Computed values

Task: estimate the PET-MAD-S 1.6 (machine-learned potential) result for cubic HgSrKP in F-43m.
Answer: polycrystalline longitudinal sound velocity 3.322 km/s, polycrystalline shear wave velocity 1.868 km/s and Debye temperature from elastic wave velocities 202.8 K

Q: What does PBEsol give for orthorhombic WMo2Nb in Ama2?
A: The polycrystalline longitudinal sound velocity is 5.552 km/s, the polycrystalline shear wave velocity is 2.628 km/s and the Debye temperature from elastic wave velocities is 348.0 K.

Q: What does PBEsol give for monoclinic ZnRuSr2O6 in C2/m?
A: The polycrystalline longitudinal sound velocity is 5.529 km/s, the polycrystalline shear wave velocity is 2.147 km/s and the Debye temperature from elastic wave velocities is 316.0 K.

Task: estimate the PBEsol result for cubic ordered Ba0.25Ca0.75Se in Pm-3m.
Answer: polycrystalline longitudinal sound velocity 4.558 km/s, polycrystalline shear wave velocity 2.651 km/s and Debye temperature from elastic wave velocities 287.3 K

Q: What does PET-MAD-S 1.6 (machine-learned potential) give for cubic ordered Mg0.5Zn0.5InF3 in Fm-3m?
A: The polycrystalline longitudinal sound velocity is 4.855 km/s, the polycrystalline shear wave velocity is 2.504 km/s and the Debye temperature from elastic wave velocities is 348.4 K.

Q: What does EAM (force field) give for cubic PdPtZr6 in Pm-3?
A: The polycrystalline longitudinal sound velocity is 4.077 km/s, the polycrystalline shear wave velocity is 1.490 km/s and the Debye temperature from elastic wave velocities is 180.6 K.

Task: estimate the PBEsol result for BaSrRu4P4 in Cmmm.
Answer: polycrystalline longitudinal sound velocity 5.073 km/s, polycrystalline shear wave velocity 2.893 km/s and Debye temperature from elastic wave velocities 361.4 K

Task: estimate the PBEsol result for monoclinic Pb3SnCa2Te6 in C2 (remark: doubtful: it relaxed to a cell whose proportions differ from the given one's by over 8%).
Answer: polycrystalline longitudinal sound velocity 3.367 km/s, polycrystalline shear wave velocity 1.913 km/s and Debye temperature from elastic wave velocities 198.3 K